Computed values

Within DFT (r2SCAN), KLi2Cu3As2 [R-3m, No. 166] is found to have a density of 4.12 g/cm³, an energy above competing phases of 38 meV/atom and a cohesive energy of 3.10 eV/atom.
Within DFT (r2SCAN), Sc6Mg2C [Fm-3m] is found to have a density of 2.78 g/cm³, an energy above competing phases of 0 meV/atom, a cohesive energy of 4.14 eV/atom and a states at Fermi level of 0.88 per eV per atom.